Computed values

- NiBiSe [P2$_{1}$3]: r2SCAN+rVV10 bulk elastic modulus 95 GPa
- pyrochlore Ir$_{2}$Cd$_{2}$O$_{7}$: r2SCAN+rVV10 bulk elastic modulus 197 GPa
- InK$_{3}$Sb$_{2}$ [Ibam]: r2SCAN+rVV10 bulk elastic modulus 14 GPa
- Nb$_{6}$Mn$_{3}$O$_{11}$ [P-3m1]: r2SCAN bulk elastic modulus 196 GPa
- Sr4CuFe3O12 [Im-3m]: r2SCAN+U bulk elastic modulus 147 GPa
- Ti4C3 [C2/m]: PBEsol bulk elastic modulus 206 GPa
- BiPtSb [P2$_{1}$3]: r2SCAN bulk elastic modulus 103 GPa
- Ba3Lu4O9 [R3]: r2SCAN+rVV10 bulk elastic modulus 124 GPa
- MgAl2S4 [P-3m1]: r2SCAN+rVV10 bulk elastic modulus 43 GPa
- NiAg$_{24}$P$_{23}$S$_{24}$ [Cm]: r2SCAN bulk elastic modulus 58 GPa
- CaHfS3 [Pnma]: r2SCAN+rVV10 bulk elastic modulus 80 GPa
- NiCo$_{3}$ [P6$_{3}$/mmc]: r2SCAN bulk elastic modulus 228 GPa
- Sn$_{3}$Zr$_{5}$P [P6$_{3}$/mcm]: r2SCAN bulk elastic modulus 117 GPa
- Y$_{2}$LuO$_{2}$Se$_{2}$Br [I4mm]: r2SCAN bulk elastic modulus 69 GPa
- orthorhombic perovskite VCaO$_{3}$: r2SCAN+U bulk elastic modulus 186 GPa
- Bi2Sn3Te2S4 [R-3m]: r2SCAN+rVV10 bulk elastic modulus 39 GPa